Si(OEt)4 adsorbed on bare CoSi2(111), ending in a Si-Co-Si trilayer, intact molecule, surface coverage 0.91 nm^-2 / rev-vdW-DF2 / shortest Si-Co bond length between adsorbate and surface: 2.33 Å
SiH2(NMe2)2 adsorbed on bare Co(0001), coverage 1.19 per nm², intact / vdW-DF2 (remark: at best metastable, as a reacted form is lower in r2SCAN+rVV10) / shortest Si-Co bond length between adsorbate and surface: 2.32 Å
SiCl adsorbed on Co/Si-terminated CoSi(100) / rev-vdW-DF2 / minimum adsorbate–surface Si–Co distance: 2.35 Å / shortest adsorbate-surface Si-Si bond length: 2.52 Å / minimum adsorbate–surface Cl–Co distance: 2.31 Å / intramolecular Si–Cl bond length of the adsorbed species: 2.45 Å